Relaxed structures from a DFT study of these cases:
- a 2-atom Zn cluster on α-cristobalite SiO2(101) with 2.4 OSiMe3 and 2.4 OH per nm²
- a single Zn adatom on α-cristobalite SiO2(101) with 2.4 OSiMe3 and 2.4 OH per nm²
- a 3-atom Zn cluster on α-cristobalite SiO2(101) with 2.4 OSiMe3 and 2.4 OH per nm²
- a 4-atom Zn cluster on α-cristobalite SiO2(101) with 2.4 OSiMe3 and 2.4 OH per nm²
- a 5-atom Zn cluster on α-cristobalite SiO2(101) with 2.4 OSiMe3 and 2.4 OH per nm²
- a 6-atom Zn cluster on α-cristobalite SiO2(101) with 2.4 OSiMe3 and 2.4 OH per nm²

They can include metastable forms and reference structures, such as a clean host or a free molecule. Learned potentials proposed many of the starting structures, and made any amorphous part.

A slab (C12H48O64Si36Zn6), relaxed in r2SCAN+rVV10 with the first 40 atoms held:
166
Lattice="12.8567 0 0 -2.0524 12.6918 0 0 0 30.6" pbc="T T F"
H 7.08 2.814 2
H 3.353 5.987 2
H -0.375 9.16 2
H 8.755 12.333 2
H 1.73 0.184 2.474
H 10.859 3.357 2.474
H 7.132 6.53 2.474
H 3.405 9.703 2.474
O 5.86 1.102 3.332
O 2.133 4.275 3.332
O 11.262 7.448 3.332
O 7.535 10.621 3.332
Si 6.589 2.542 3.355
Si 2.862 5.715 3.355
Si -0.866 8.888 3.355
Si 8.264 12.061 3.355
Si 2.254 0.294 3.843
O 9.266 0.518 3.774
Si 11.383 3.467 3.843
O 5.539 3.691 3.774
Si 7.656 6.64 3.843
O 1.812 6.864 3.774
Si 3.929 9.813 3.843
O 10.942 10.037 3.774
O 0 2.816 3.898
O 9.129 5.989 3.898
O 5.402 9.162 3.898
O 1.675 12.335 3.898
Si 5.232 0.017 4.345
O 2.383 1.84 4.29
Si 1.505 3.19 4.345
O 11.512 5.013 4.29
Si 10.634 6.363 4.345
O 7.785 8.186 4.29
Si 6.907 9.536 4.345
O 4.058 11.358 4.29
O 7.806 2.577 4.414
O 4.078 5.75 4.414
O 0.351 8.923 4.414
O 9.48 12.096 4.414
Si 9.103 1.723 4.834
Si 5.377 4.892 4.848
Si 1.649 8.069 4.841
O 10.41 2.671 4.865
O 6.681 5.845 4.865
O 2.956 9.016 4.864
Si 10.778 11.235 4.853
O -0.774 12.191 4.865
O 5.279 0.633 5.836
O 1.531 3.804 5.847
O 10.669 7 5.829
O 6.933 10.15 5.846
O 8.875 1.122 6.307
O 5.183 4.297 6.335
O 1.431 7.489 6.327
O 10.591 10.64 6.344
O 9.594 5.081 7.228
Si 4.839 0.194 7.323
O 0.482 1.894 7.288
Si 10.243 6.56 7.321
O 5.871 8.235 7.273
Si 6.507 9.719 7.344
O 2.122 11.413 7.252
Si 1.12 3.377 7.351
O 11.09 0.576 7.643
Si 9.595 1.167 7.745
O 7.368 3.767 7.748
O 3.629 6.939 7.682
Si 5.858 4.329 7.803
Si 2.131 7.526 7.779
O -0.11 10.105 7.801
Si -1.618 10.675 7.827
O 3.731 1.226 7.877
O 9.141 7.583 7.906
O 5.399 10.735 7.942
O 0.014 4.386 7.959
O 6.11 0.246 8.312
Si 12.544 0.89 8.277
O 9.693 2.678 8.316
O 2.402 3.43 8.331
Si 8.871 4.068 8.264
O 11.529 6.604 8.288
Si 5.099 7.231 8.281
O 7.771 9.77 8.341
Si 1.392 10.426 8.314
O 5.912 5.84 8.389
O 2.203 9.029 8.382
O -1.554 12.191 8.398
O 8.725 0.255 8.737
Si 3.632 2.516 8.847
O 4.987 3.395 8.785
O 1.271 6.593 8.763
O 10.345 9.765 8.816
Si 5.315 12.076 8.848
Si -0.093 5.731 8.857
Si 8.999 8.869 8.883
O 12.442 1.487 9.783
O 8.921 4.657 9.772
O 5.048 7.829 9.789
O 1.435 11.057 9.809
H 12.06 2.362 9.91
H 4.646 8.693 9.925
H 1.142 11.966 9.938
H 8.414 5.448 9.974
O 3.391 1.989 10.345
O -0.319 5.364 10.403
O 8.73 8.37 10.378
O 5.138 11.713 10.402
H 0.02 8.464 10.515
H 7.656 2.172 10.632
H 11.168 8.162 10.854
H 5.974 1.75 10.959
H 9.905 0.361 11.244
H 3.867 4.948 11.21
H 6.814 6.08 11.284
C -0.682 8.079 11.261
H 6.384 9.891 11.307
C 6.986 1.712 11.364
H 0.916 3.59 11.393
H 2.22 6.76 11.595
H 5.235 3.97 11.741
Zn -1.553 11.685 11.697
Si 5.461 12.657 11.745
Si -0.211 6.349 11.754
Si 3.172 2.646 11.864
C 4.188 4.206 11.945
Si 8.055 8.133 11.874
H 0.836 1.94 12.01
H 8.367 5.63 12.036
C 1.352 2.9 12.117
C 7.549 6.35 12.05
H -0.611 8.743 12.13
C 6.54 9.182 12.12
C 7.291 12.676 12.103
H 5.646 8.561 12.195
H 7.019 2.333 12.263
C 1.536 6.423 12.379
H 7.694 11.697 12.366
H 10.487 5.548 12.658
H 1.898 5.473 12.766
H 3.428 11.814 12.824
H 3.369 0.405 12.875
H 9.541 0.659 12.942
H 4.134 4.674 12.93
C 11.518 5.578 13.014
H 7.039 6.236 13.011
H 9.626 9.654 13.021
H 6.635 9.751 13.047
C 3.749 1.404 13.116
H 1.147 3.279 13.122
C 4.474 11.906 13.127
H 4.833 1.34 13.186
H 11.829 4.549 13.209
H 1.585 7.154 13.193
H 10.206 7.995 13.152
C 9.31 8.614 13.162
H 4.833 10.906 13.37
H 11.538 6.12 13.963
H 4.506 12.507 14.039
Zn 12.416 0.166 14.111
H 3.364 1.661 14.107
Zn -0.555 11.124 14.052
H 8.863 8.542 14.157
Zn 1.722 9.903 14.209
Zn -0.324 9.007 15.505
Zn 0.816 11.181 16.275

A slab (C12H48O64Si36Zn6), relaxed in r2SCAN+rVV10 with the first 40 atoms held:
166
Lattice="12.8567 0 0 -2.0524 12.6918 0 0 0 30.6" pbc="T T F"
H 7.08 2.814 2
H 3.353 5.987 2
H -0.375 9.16 2
H 8.755 12.333 2
H 1.73 0.184 2.474
H 10.859 3.357 2.474
H 7.132 6.53 2.474
H 3.405 9.703 2.474
O 5.86 1.102 3.332
O 2.133 4.275 3.332
O 11.262 7.448 3.332
O 7.535 10.621 3.332
Si 6.589 2.542 3.355
Si 2.862 5.715 3.355
Si -0.866 8.888 3.355
Si 8.264 12.061 3.355
Si 2.254 0.294 3.843
O 9.266 0.518 3.774
Si 11.383 3.467 3.843
O 5.539 3.691 3.774
Si 7.656 6.64 3.843
O 1.812 6.864 3.774
Si 3.929 9.813 3.843
O 10.942 10.037 3.774
O 0 2.816 3.898
O 9.129 5.989 3.898
O 5.402 9.162 3.898
O 1.675 12.335 3.898
Si 5.232 0.017 4.345
O 2.383 1.84 4.29
Si 1.505 3.19 4.345
O 11.512 5.013 4.29
Si 10.634 6.363 4.345
O 7.785 8.186 4.29
Si 6.907 9.536 4.345
O 4.058 11.358 4.29
O 7.806 2.577 4.414
O 4.078 5.75 4.414
O 0.351 8.923 4.414
O 9.48 12.096 4.414
Si 9.104 1.723 4.836
Si 5.377 4.892 4.847
Si 1.649 8.069 4.838
O 10.411 2.672 4.866
O 6.681 5.845 4.866
O 2.957 9.016 4.865
Si 10.778 11.235 4.855
O -0.774 12.19 4.865
O 5.276 0.628 5.84
O 1.526 3.801 5.85
O 10.67 7.003 5.827
O 6.934 10.15 5.846
O 8.887 1.124 6.312
O 5.179 4.296 6.333
O 1.429 7.486 6.322
O 10.589 10.641 6.346
O 9.611 5.067 7.219
Si 4.843 0.18 7.328
O 0.502 1.875 7.294
Si 10.249 6.55 7.317
O 5.885 8.223 7.267
Si 6.513 9.71 7.343
O 2.129 11.398 7.253
Si 1.13 3.361 7.356
O 11.102 0.582 7.66
O 7.376 3.768 7.727
O 3.638 6.934 7.659
Si 9.604 1.163 7.753
Si 5.863 4.322 7.797
Si 2.141 7.519 7.767
O -0.108 10.094 7.79
Si -1.617 10.667 7.83
O 3.735 1.206 7.896
O 9.143 7.563 7.911
O 5.403 10.719 7.946
O 0.021 4.36 7.982
O 6.119 0.232 8.313
Si 12.56 0.881 8.296
O 9.686 2.673 8.334
O 2.42 3.424 8.324
Si 8.873 4.067 8.26
O 11.543 6.593 8.275
Si 5.104 7.224 8.274
O 7.779 9.76 8.336
Si 1.391 10.414 8.311
O 5.91 5.83 8.392
O 2.206 9.017 8.38
O -1.549 12.177 8.411
O 8.734 0.239 8.736
O 1.289 6.574 8.748
O 5.005 3.376 8.777
Si -0.08 5.724 8.849
O 10.35 9.746 8.811
Si 3.644 2.507 8.852
Si 9.002 8.855 8.881
Si 5.325 12.062 8.851
O 12.472 1.493 9.795
O 8.907 4.676 9.761
O 5.032 7.825 9.779
O 1.425 11.037 9.809
H 12.082 2.365 9.91
H 8.432 5.495 9.934
H 4.67 8.708 9.904
H 1.065 11.919 9.949
O 3.402 2.007 10.361
O -0.304 5.401 10.411
O 8.723 8.349 10.372
H -0.059 8.513 10.365
O 5.153 11.693 10.405
H 7.736 2.14 10.646
H 11.129 8.164 10.818
H 6.037 1.755 10.93
H 3.922 4.996 11.113
C -0.698 8.14 11.169
H 9.93 0.265 11.294
H 2.281 6.872 11.348
C 7.038 1.696 11.361
H 0.975 3.676 11.417
H 6.388 9.873 11.386
H 6.934 6.026 11.479
H 5.298 4.026 11.641
Si -0.141 6.45 11.699
Si 5.471 12.631 11.755
Si 3.227 2.716 11.861
C 4.256 4.271 11.86
Si 8.115 8.151 11.904
H -0.615 8.853 11.997
H 0.879 2.062 12.12
H 8.571 5.671 12.078
H 5.677 8.437 12.121
C 6.538 9.107 12.146
C 7.293 12.61 12.149
C 1.42 3.011 12.158
C 7.722 6.35 12.167
C 1.647 6.615 12.2
H 7.06 2.32 12.259
H 7.661 11.624 12.434
H 2.054 5.725 12.68
H 4.229 4.764 12.837
H 10.663 5.596 12.787
H 3.4 11.819 12.805
H 1.716 7.452 12.912
H 9.704 9.773 12.897
H 3.381 0.542 13.025
H 9.547 0.6 12.98
H 4.914 1.412 13.147
H 1.267 3.447 13.149
C 11.708 5.716 13.078
C 9.385 8.753 13.125
H 6.553 9.596 13.122
C 4.446 11.887 13.113
C 3.832 1.531 13.155
H 7.314 6.233 13.177
H 10.276 8.127 13.156
H 4.781 10.873 13.336
H -0.764 4.733 13.356
H 11.726 6.353 13.971
Zn 0.695 10.341 13.965
H 4.488 12.467 14.038
H 3.541 1.894 14.144
H 8.951 8.758 14.129
Zn 4.176 6.834 14.774
Zn 2.647 8.881 14.757
Zn -0.095 8.429 15.506
Zn 1.843 6.256 15.699
Zn -0.54 6.186 16.674

A slab (C12H48O64Si36Zn6), relaxed in r2SCAN+rVV10 with the first 40 atoms held:
166
Lattice="12.8567 0 0 -2.0524 12.6918 0 0 0 30.6" pbc="T T F"
H 7.08 2.814 2
H 3.353 5.987 2
H -0.375 9.16 2
H 8.755 12.333 2
H 1.73 0.184 2.474
H 10.859 3.357 2.474
H 7.132 6.53 2.474
H 3.405 9.703 2.474
O 5.86 1.102 3.332
O 2.133 4.275 3.332
O 11.262 7.448 3.332
O 7.535 10.621 3.332
Si 6.589 2.542 3.355
Si 2.862 5.715 3.355
Si -0.866 8.888 3.355
Si 8.264 12.061 3.355
Si 2.254 0.294 3.843
O 9.266 0.518 3.774
Si 11.383 3.467 3.843
O 5.539 3.691 3.774
Si 7.656 6.64 3.843
O 1.812 6.864 3.774
Si 3.929 9.813 3.843
O 10.942 10.037 3.774
O 0 2.816 3.898
O 9.129 5.989 3.898
O 5.402 9.162 3.898
O 1.675 12.335 3.898
Si 5.232 0.017 4.345
O 2.383 1.84 4.29
Si 1.505 3.19 4.345
O 11.512 5.013 4.29
Si 10.634 6.363 4.345
O 7.785 8.186 4.29
Si 6.907 9.536 4.345
O 4.058 11.358 4.29
O 7.806 2.577 4.414
O 4.078 5.75 4.414
O 0.351 8.923 4.414
O 9.48 12.096 4.414
Si 9.104 1.722 4.836
Si 5.376 4.891 4.848
Si 1.648 8.069 4.839
O 10.41 2.671 4.867
O 6.682 5.844 4.867
O 2.958 9.016 4.866
Si 10.778 11.235 4.856
O -0.774 12.19 4.866
O 5.277 0.634 5.838
O 10.667 7.001 5.829
O 6.956 10.152 5.842
O 1.517 3.802 5.852
O 8.882 1.122 6.312
O 5.177 4.296 6.335
O 1.426 7.491 6.325
O 10.59 10.641 6.347
O 9.608 5.074 7.235
O 5.885 8.222 7.245
O 2.116 11.41 7.242
Si 4.837 0.189 7.325
O 0.486 1.892 7.307
Si 10.248 6.558 7.322
Si 6.515 9.708 7.329
Si 1.122 3.376 7.363
O 11.096 0.577 7.658
O 7.372 3.769 7.728
O 3.635 6.941 7.657
Si 9.598 1.162 7.754
Si 5.861 4.326 7.799
Si 2.139 7.529 7.77
O -0.112 10.098 7.803
Si -1.621 10.673 7.833
O 3.735 1.22 7.894
O 9.14 7.573 7.912
O 5.397 10.729 7.893
O 0.022 4.381 8
O 6.112 0.233 8.313
Si 12.55 0.886 8.299
O 9.683 2.672 8.333
O 2.417 3.434 8.326
Si 8.869 4.066 8.266
O 11.541 6.61 8.281
Si 5.105 7.23 8.262
O 7.764 9.761 8.345
Si 1.39 10.424 8.309
O 5.912 5.837 8.387
O 2.212 9.031 8.375
O -1.55 12.186 8.408
O 8.726 0.241 8.742
O 5.002 3.388 8.787
O 1.287 6.594 8.758
O 10.338 9.759 8.816
Si 5.321 12.052 8.822
Si 3.64 2.517 8.856
Si -0.084 5.746 8.869
Si 8.995 8.862 8.885
O 12.449 1.486 9.803
O 8.894 4.66 9.774
O 5.042 7.848 9.761
O 1.439 11.064 9.802
H 12.075 2.364 9.92
H 8.443 5.491 9.948
H 4.648 8.718 9.88
H 1.053 11.936 9.932
O 3.395 2.007 10.36
O -0.314 5.439 10.431
O 8.715 8.356 10.377
H 0.039 8.541 10.398
O 5.15 11.621 10.36
H 7.63 2.045 10.734
H 5.915 1.669 10.928
H 11.217 8.255 10.855
H 3.958 4.948 11.219
C -0.611 8.191 11.205
C 6.894 1.586 11.401
H 0.966 3.675 11.39
H 2.322 6.811 11.397
H 6.333 9.813 11.404
H 6.994 5.998 11.542
H 9.785 0.191 11.566
Si -0.11 6.478 11.731
H 5.295 3.936 11.76
Si 5.311 12.513 11.758
Si 3.19 2.672 11.878
Si 8.13 8.155 11.914
H 0.832 2.043 12.046
C 4.254 4.201 11.959
H -0.491 8.895 12.033
C 1.379 2.986 12.127
H 8.658 5.687 12.083
H 5.675 8.34 12.115
C 7.797 6.345 12.201
C 1.675 6.557 12.241
C 6.507 9.043 12.156
H 6.884 2.178 12.32
C 7.073 12.515 12.358
H 3.138 11.617 12.48
H 2.038 5.632 12.685
H 7.439 11.54 12.679
H 10.649 5.773 12.848
H 4.211 4.677 12.942
H 9.644 9.865 12.857
C 4.135 11.658 12.925
H 3.261 0.45 12.965
H 1.79 7.349 12.989
C 3.723 1.424 13.149
H 1.195 3.399 13.122
C 11.707 5.791 13.11
C 9.376 8.837 13.115
H 6.504 9.528 13.139
H 4.473 10.631 13.09
H 9.22 0.509 13.205
H 4.802 1.289 13.183
H 7.429 6.221 13.225
H 10.293 8.252 13.153
H 12.009 4.767 13.337
H 4.059 12.175 13.889
H 11.819 6.384 14.021
H 3.398 1.752 14.14
H 8.943 8.849 14.12
Zn 1.396 10.144 14.597
Zn 3.561 8.795 15.059
Zn 5.956 7.957 15.48
Zn 5.758 10.488 15.924
Zn 3.042 11.376 16.136
Zn 7.117 0.281 16.225

A slab (C12H48O64Si36Zn6), relaxed in r2SCAN+rVV10 with the first 40 atoms held:
166
Lattice="12.8567 0 0 -2.0524 12.6918 0 0 0 30.6" pbc="T T F"
H 7.08 2.814 2
H 3.353 5.987 2
H -0.375 9.16 2
H 8.755 12.333 2
H 1.73 0.184 2.474
H 10.859 3.357 2.474
H 7.132 6.53 2.474
H 3.405 9.703 2.474
O 5.86 1.102 3.332
O 2.133 4.275 3.332
O 11.262 7.448 3.332
O 7.535 10.621 3.332
Si 6.589 2.542 3.355
Si 2.862 5.715 3.355
Si -0.866 8.888 3.355
Si 8.264 12.061 3.355
Si 2.254 0.294 3.843
O 9.266 0.518 3.774
Si 11.383 3.467 3.843
O 5.539 3.691 3.774
Si 7.656 6.64 3.843
O 1.812 6.864 3.774
Si 3.929 9.813 3.843
O 10.942 10.037 3.774
O 0 2.816 3.898
O 9.129 5.989 3.898
O 5.402 9.162 3.898
O 1.675 12.335 3.898
Si 5.232 0.017 4.345
O 2.383 1.84 4.29
Si 1.505 3.19 4.345
O 11.512 5.013 4.29
Si 10.634 6.363 4.345
O 7.785 8.186 4.29
Si 6.907 9.536 4.345
O 4.058 11.358 4.29
O 7.806 2.577 4.414
O 4.078 5.75 4.414
O 0.351 8.923 4.414
O 9.48 12.096 4.414
Si 9.104 1.724 4.833
Si 5.377 4.891 4.846
Si 1.649 8.067 4.842
O 10.412 2.671 4.866
O 6.681 5.845 4.866
O 2.956 9.017 4.866
Si 10.777 11.235 4.854
O -0.773 12.188 4.866
O 5.274 0.641 5.834
O 1.545 3.801 5.846
O 10.689 6.999 5.83
O 6.91 10.148 5.852
O 8.88 1.128 6.308
O 5.181 4.285 6.327
O 1.44 7.479 6.329
O 10.573 10.643 6.343
O 9.59 5.072 7.194
O 2.117 11.42 7.241
Si 4.836 0.203 7.322
O 0.504 1.882 7.288
Si 1.131 3.369 7.347
Si 10.24 6.549 7.314
O 5.839 8.245 7.284
Si 6.489 9.723 7.357
O 11.103 0.585 7.635
Si 9.609 1.176 7.742
O 7.375 3.75 7.734
O 3.618 6.929 7.732
Si 5.868 4.322 7.79
Si 2.121 7.519 7.791
O -0.123 10.103 7.77
Si -1.636 10.671 7.826
O 3.727 1.228 7.89
O 0.021 4.388 7.929
O 9.132 7.575 7.878
O 5.401 10.745 7.984
Si 8.875 4.072 8.249
O 6.11 0.254 8.306
Si 12.554 0.889 8.284
O 9.704 2.687 8.318
O 2.408 3.439 8.333
O 11.508 6.577 8.31
Si 5.103 7.222 8.301
O 7.769 9.762 8.335
Si 1.374 10.425 8.278
O 5.936 5.838 8.353
O 2.19 9.034 8.371
O -1.559 12.181 8.407
O 8.735 0.265 8.731
O 4.997 3.397 8.778
O 1.245 6.606 8.78
O 10.342 9.744 8.81
Si 3.638 2.524 8.856
Si -0.099 5.709 8.857
Si 8.992 8.851 8.869
Si 5.318 12.103 8.866
O 8.923 4.695 9.745
O 12.448 1.499 9.78
O 5.104 7.777 9.821
O 1.405 11.053 9.786
H 12.084 2.382 9.896
H 8.392 5.475 9.934
H 1.036 11.931 9.942
H 4.525 8.505 10.084
O 3.403 2.015 10.361
O -0.304 5.274 10.39
O 8.725 8.324 10.355
O 5.136 11.821 10.44
H 7.743 2.274 10.516
H -0.071 8.298 10.62
H 11.05 8.031 10.807
H 6.069 1.902 10.932
H 3.475 5.069 10.973
H 9.987 0.544 11.114
H 6.641 6.144 11.089
H 6.409 9.926 11.148
C 7.098 1.861 11.294
C -0.843 7.924 11.302
H 0.796 3.42 11.502
H 4.998 4.332 11.48
Zn 2.649 9.664 11.612
Si 7.624 0.123 11.72
C 3.941 4.44 11.737
Si 3.161 2.752 11.843
Si -0.438 6.176 11.791
Si 7.973 8.104 11.82
C 7.307 6.368 11.927
C 9.47 0.123 11.979
H 0.937 1.742 12.029
H 8.07 5.592 12.006
C 6.581 9.315 12.033
H 1.968 6.676 12.096
H 7.181 2.525 12.16
C 1.334 2.75 12.175
H -0.839 8.582 12.176
H 7.832 11.824 12.165
H 10.19 5.229 12.267
H 5.648 8.789 12.253
H 3.883 4.978 12.686
C 1.172 6.258 12.718
H 9.714 0.75 12.842
C 11.142 5.278 12.799
H 6.692 6.301 12.83
H 6.79 9.981 12.871
H 11.481 4.25 12.957
H 3.598 12.12 13.04
H 3.708 0.68 13.063
H 5.078 1.798 13.121
H 1.511 5.302 13.114
H 9.633 9.419 13.088
C 3.992 1.733 13.153
H 1.121 3.047 13.205
H 10.028 7.702 13.189
C 9.207 8.415 13.175
C 4.677 12.152 13.212
Zn -0.791 11.468 13.413
H 5.008 11.14 13.453
H 1.026 6.937 13.566
H 10.976 5.728 13.779
Zn 1.426 10.131 13.831
H 6.9 0.087 14.091
H 3.664 2.066 14.142
H 8.696 8.36 14.141
Zn 3.479 8.573 14.171
Zn -0.7 9.572 15.186
Zn 0.558 11.786 15.618

A slab (C12H48O64Si36Zn6), relaxed in r2SCAN+rVV10 with the first 40 atoms held:
166
Lattice="12.8567 0 0 -2.0524 12.6918 0 0 0 30.6" pbc="T T F"
H 7.08 2.814 2
H 3.353 5.987 2
H -0.375 9.16 2
H 8.755 12.333 2
H 1.73 0.184 2.474
H 10.859 3.357 2.474
H 7.132 6.53 2.474
H 3.405 9.703 2.474
O 5.86 1.102 3.332
O 2.133 4.275 3.332
O 11.262 7.448 3.332
O 7.535 10.621 3.332
Si 6.589 2.542 3.355
Si 2.862 5.715 3.355
Si -0.866 8.888 3.355
Si 8.264 12.061 3.355
Si 2.254 0.294 3.843
O 9.266 0.518 3.774
Si 11.383 3.467 3.843
O 5.539 3.691 3.774
Si 7.656 6.64 3.843
O 1.812 6.864 3.774
Si 3.929 9.813 3.843
O 10.942 10.037 3.774
O 0 2.816 3.898
O 9.129 5.989 3.898
O 5.402 9.162 3.898
O 1.675 12.335 3.898
Si 5.232 0.017 4.345
O 2.383 1.84 4.29
Si 1.505 3.19 4.345
O 11.512 5.013 4.29
Si 10.634 6.363 4.345
O 7.785 8.186 4.29
Si 6.907 9.536 4.345
O 4.058 11.358 4.29
O 7.806 2.577 4.414
O 4.078 5.75 4.414
O 0.351 8.923 4.414
O 9.48 12.096 4.414
Si 9.103 1.723 4.834
Si 5.377 4.892 4.848
Si 1.649 8.069 4.841
O 10.411 2.671 4.867
O 6.681 5.845 4.866
O 2.957 9.016 4.865
Si 10.778 11.235 4.854
O -0.774 12.191 4.866
O 5.278 0.635 5.835
O 1.53 3.805 5.847
O 10.669 7.001 5.829
O 6.934 10.151 5.846
O 8.876 1.121 6.307
O 5.183 4.296 6.335
O 1.431 7.487 6.327
O 10.592 10.639 6.345
O 9.593 5.082 7.229
O 2.121 11.412 7.248
Si 4.836 0.193 7.322
O 0.478 1.895 7.287
Si 10.241 6.561 7.322
O 5.872 8.234 7.27
Si 6.505 9.719 7.344
Si 1.118 3.378 7.351
O 11.091 0.573 7.644
Si 9.596 1.166 7.746
O 7.37 3.765 7.746
O 3.631 6.937 7.68
Si 5.86 4.327 7.803
Si 2.133 7.525 7.779
O -0.107 10.104 7.801
Si -1.616 10.674 7.828
O 3.728 1.225 7.877
O 9.139 7.585 7.907
O 5.397 10.736 7.938
O 0.013 4.389 7.96
O 6.109 0.248 8.31
Si 12.545 0.889 8.278
O 9.695 2.678 8.315
O 2.4 3.43 8.331
Si 8.872 4.068 8.266
O 11.53 6.606 8.288
Si 5.101 7.231 8.281
O 7.77 9.773 8.341
Si 1.394 10.427 8.315
O 5.913 5.838 8.388
O 2.207 9.029 8.379
O -1.55 12.192 8.395
O 8.724 0.254 8.738
Si 3.631 2.515 8.848
O 4.987 3.393 8.783
O 1.273 6.594 8.764
O 10.345 9.766 8.817
Si 5.314 12.076 8.847
Si -0.092 5.734 8.858
Si 8.998 8.871 8.884
O 12.445 1.487 9.784
O 8.921 4.656 9.775
O 5.049 7.83 9.789
O 1.44 11.058 9.809
H 12.061 2.361 9.913
H 4.651 8.695 9.925
H 1.147 11.966 9.941
H 8.411 5.445 9.98
O 3.39 1.988 10.347
O -0.319 5.367 10.406
O 8.728 8.374 10.38
O 5.134 11.709 10.4
H 0.018 8.466 10.512
H 7.657 2.167 10.636
H 5.97 1.751 10.947
H 11.167 8.168 10.854
H 3.852 4.959 11.182
H 9.893 0.358 11.264
H 6.819 6.082 11.29
C -0.683 8.084 11.26
H 6.382 9.893 11.315
C 6.979 1.709 11.361
H 0.912 3.589 11.394
H 2.219 6.771 11.606
H 5.23 3.991 11.707
Zn -1.544 11.693 11.688
Si 5.447 12.653 11.746
Si -0.213 6.354 11.755
Si 3.176 2.658 11.861
C 4.184 4.224 11.919
Si 8.057 8.136 11.878
H 0.845 1.941 12.015
H 8.375 5.633 12.038
C 1.354 2.904 12.118
C 7.555 6.351 12.055
H -0.609 8.748 12.127
C 6.536 9.178 12.123
C 7.274 12.672 12.118
H 5.644 8.553 12.188
H 7.005 2.33 12.26
C 1.533 6.428 12.384
H 7.675 11.693 12.384
H 10.484 5.553 12.658
H 1.897 5.478 12.769
H 3.403 11.814 12.809
H 3.374 0.433 12.911
H 4.138 4.7 12.901
H 9.516 0.655 12.959
C 11.514 5.583 13.015
H 7.047 6.236 13.017
H 9.619 9.668 13.025
C 3.763 1.434 13.126
H 1.15 3.284 13.122
H 10.212 8.012 13.149
H 6.624 9.739 13.055
C 4.448 11.897 13.117
H 4.848 1.365 13.181
H 11.825 4.554 13.212
H 1.575 7.156 13.202
C 9.312 8.624 13.163
H 4.801 10.892 13.351
H 11.533 6.127 13.963
H 4.479 12.487 14.036
Zn 12.398 0.172 14.085
H 3.395 1.714 14.117
Zn -0.533 11.14 14.056
H 8.867 8.546 14.159
Zn 1.725 9.885 14.245
Zn -0.346 9.035 15.528
Zn 0.826 11.192 16.288
